Computed values

NbCo in P4/mmm | HSE06 | mean density of states in a window of roughly ±0.4 eV centred on EF 0.801 states/eV per atom | highest zone-center phonon frequency of the computed cell 280.9 cm⁻¹
Be2HgZnTe4 in P3m1 | PBEsol+U (remark: doubtful) | ⟨ε∞⟩ 9.222 | n∞ (orientational average) 3.037